DFT results

InScO3 (space group Imma) / HSE06 / calculated minimum vertical band gap: 2.990 eV
LuCoH6 (space group R-3m) / WC / calculated minimum vertical band gap: 1.930 eV
ordered Sc₀.₅Al₀.₅N (space group No. 115) / GW (G0W0 from PBE) / calculated minimum vertical band gap: 4.183 eV
YAl2ScO6 (space group P1) / M08-HX / calculated minimum vertical band gap: 8.378 eV
ZnAl₂SeTe₃ (space group No. 1) / RS-DDH / calculated minimum vertical band gap: 2.563 eV
Cd₂Zn₄SeS₅ (space group No. 1), +3% strain applied along the [001] axis / r²SCAN / calculated minimum vertical band gap: 1.913 eV
GaAl2PAs2 (space group I-4m2), -2% uniaxial strain along [001] / DD-r²SCANH / calculated minimum vertical band gap: 2.169 eV
lithium hydrogen selenide (space group No. 38) / HSE06 / calculated minimum vertical band gap: 3.323 eV